First-principles data

formula & space group & system & method & remark & variation in defect formation energy with Fermi level at the top of the valence band, charge state -1, isotropic volume change of -1.5% [meV] & variation in defect formation energy with Fermi level at the top of the valence band, charge state -1, isotropic volume change of +1.5% [meV] & strain-induced shift in formation energy under -2% in-plane biaxial strain on (001), q = -1, E$_{F}$ = E$_{VBM}$ [meV] & strain-induced shift in formation energy under +2% in-plane biaxial strain on (001), q = -1, E$_{F}$ = E$_{VBM}$ [meV] & strain-induced shift in formation energy for charge state q = -1 with E$_{F}$ at the valence band maximum, uniaxial stress along [100], ε = -1% [meV] & strain-induced shift in formation energy for charge state q = -1 with E$_{F}$ at the valence band maximum, uniaxial stress along [100], ε = +1% [meV] \\
\hline
monoclinic HfO2 & P21/c & Ru on Hf's site, in its lowest form at each charge & HSE & the supercell may bias an open shell's anisotropy; not checked against measurements & 9 & 14 & -36 & 39 & 45 & -42 \\